Task: estimate the MACE-MPA-0 (machine-learned potential) result for a neutral P-on-Sb antisite defect (P_Sb) in In2PSb [R3m] (28-atom supercell, referenced to the pure elements).
Answer: formation energy E_f -0.3 eV

Q: What does PET-OMAD-S (machine-learned potential) give for neutral N at an interstitial site (N_i) in CuGeAs [F-43m] (24-atom supercell, referenced to the pure elements)?
A: The formation energy E_f is 1.3 eV.

Q: What does DFT (r2SCAN) give for a neutral Cd-on-Pd antisite defect (Cd_Pd) in La2Pd2Cd [P4/mbm] (30-atom supercell, referenced to the pure elements) (remark: doubtful: it includes the strain energy of another functional's geometry)?
A: The formation energy E_f is 1.6 eV.

Q: What does MACE-MPA-0 (machine-learned potential) give for a neutral missing Ti atom (v_Ti) in TiSi2-type titanium digermanide (Ge-rich limit, 36-atom supercell)?
A: The formation energy E_f is 1.3 eV.

Q: What does DFT (PBE) give for a neutral Ge-on-Pb antisite in PbGe [F-43m] (32-atom cell, Pb-rich)?
A: The formation energy E_f is -0.7 eV.

Task: estimate the SevenNet-l3i5 (machine-learned potential) result for a neutral Hg interstitial in Cs2HgGeCl6 [Amm2] (30-atom cell, from the pure elements).
Answer: formation energy E_f 1.2 eV

Q: What does PW91 give for a neutral missing In atom (v_In) (4-fold site) in a sheet of In2GaSe4 (28-atom supercell, referenced to the pure elements) (remark: doubtful: it includes the strain energy of another functional's geometry)?
A: The formation energy E_f is -0.5 eV.

Q: What does vdW-DF2 give for a neutral S vacancy (next to 2 Ge and 1 Sn) in SnGeSSe [Pm] (32-atom cell, from the pure elements) (remark: doubtful: it includes the strain energy of another functional's geometry)?
A: The formation energy E_f is 2.2 eV.

Task: estimate the MACE-MPA-0 (machine-learned potential) result for a neutral missing N atom (v_N) (next to 1 B) in AlB2N3 [Cm] (30-atom supercell, referenced to the pure elements).
Answer: formation energy E_f 4.3 eV

Q: What does DFT (r2SCAN) give for a neutral Si interstitial in SiO2 [C2] (24-atom cell, O-rich) (remark: doubtful: it includes the strain energy of another functional's geometry)?
A: The formation energy E_f is 12.2 eV.

Q: What does DFT (PBEsol) give for a neutral Sn-on-Pb antisite defect (Sn_Pb) in PbSnTe2 [P-1] (32-atom supercell, referenced to the pure elements) (remark: doubtful: it includes the strain energy of another functional's geometry)?
A: The formation energy E_f is 0.2 eV.

Task: estimate the DFT (PBE) result for a neutral La vacancy (3-fold site) in La2SSe2 [P-6m2] (35-atom cell, from the pure elements).
Answer: formation energy E_f 5.5 eV

Q: What does MACE-MPA-0 (machine-learned potential) give for a neutral missing Ga atom (v_Ga) in CuAu-type InGaP2 (32-atom supercell, referenced to the pure elements)?
A: The formation energy E_f is 2.7 eV.

Q: What does r2SCAN+rVV10 give for a neutral missing S atom (v_S) (site 4 of 5) in W2Mo2S5Se3 [P3m1] (36-atom supercell, referenced to the pure elements) (remark: doubtful: it includes the strain energy of another functional's geometry)?
A: The formation energy E_f is 3.6 eV.

Q: What does PET-OMat-S (machine-learned potential) give for a neutral Bi-on-Te antisite defect (Bi_Te) in bismuth telluride chloride [P63mc] (biaxial ε_∥ = -1%, (0001) plane in the ordered lattice's basis, cell size 24 atoms, μ_i at pure-element values) (remark: doubtful: it includes the strain energy of another functional's geometry)?
A: The formation energy E_f is 1.2 eV.

Task: estimate the DFT (r2SCAN) result for a neutral missing O atom (v_O) (site 4 of 8) in MgZn3O4 [P3m1] (48-atom supercell, referenced to the pure elements).
Answer: formation energy E_f 5.9 eV

Task: estimate the LAK result for a neutral As vacancy (site 1 of 5) in In2Al3As5 [Cm] (30-atom cell, from the pure elements) (remark: doubtful: it includes the strain energy of another functional's geometry).
Answer: formation energy E_f 4.5 eV

Task: estimate the DFT-LDA result for a neutral missing Sb atom (v_Sb) (next to 4 Ga) in Ga2AlSb3 [I-4m2] (biaxially strained by -1% in the (001) plane, supercell of 30 atoms, pure-element chemical potentials) (remark: doubtful: it includes the strain energy of another functional's geometry).
Answer: formation energy E_f 3.2 eV

Q: What does DFT (PBE) give for a neutral missing Al atom (v_Al) (site 1 of 2) in InGaAl2O6 [R3] (40-atom supercell, referenced to the pure elements)?
A: The formation energy E_f is 11.8 eV.

Task: estimate the DFT (PBE) result for a neutral missing Se atom (v_Se) (next to 6 Sn) in Sn3PbSe4 [Pm-3m] (32-atom supercell, referenced to the pure elements) (remark: doubtful: it includes the strain energy of another functional's geometry).
Answer: formation energy E_f 1.9 eV

Q: What does DFT (PBEsol) give for neutral H at an interstitial site (H_i) in lead titanium oxide [P4mm] (30-atom supercell, referenced to the pure elements) (remark: doubtful: it includes the strain energy of another functional's geometry)?
A: The formation energy E_f is 1.4 eV.

Q: What does vdW-DF give for a neutral Se vacancy (site 2 of 2) in SnSSe [P3m1] (24-atom cell, from the pure elements) (remark: doubtful: it includes the strain energy of another functional's geometry)?
A: The formation energy E_f is 0.7 eV.

Q: What does DFT-LDA give for a neutral missing Sb atom (v_Sb) (next to 3 Al and 1 Ga) in Al5GaAs2Sb4 [C2] (36-atom supercell, referenced to the pure elements)?
A: The formation energy E_f is 3.0 eV.

Task: estimate the MACE-MPA-0 (machine-learned potential) result for a neutral missing In atom (v_In) in In2GeSiO7 [Cm] (33-atom supercell, referenced to the pure elements).
Answer: formation energy E_f 8.8 eV